In$_{2}$S$_{5}$ in P2$_{1}$/c
functional: r2SCAN
electronic permittivity by r2SCAN: 4.91

AcAl$_{2}$Ir$_{2}$ in P4/nmm
functional: r2SCAN
volume: 19.7 Å³/atom

ZnO in F-43m, Li on Zn's site
functional: the study of a defect (r2SCAN, against HSE06's band edges, with one trapped carrier's self-interaction removed)
defect's formation energy in mid-gap, under the growth that favours it: 0.85 eV

AgCu₂AsS₄ in Pmn2₁, orthorhombic
functional: an optimally tuned hybrid (PBE-based, with a spin-orbit correction)
theoretical excess of the least direct gap over the band gap, by the optimally tuned hybrid: 0.00 eV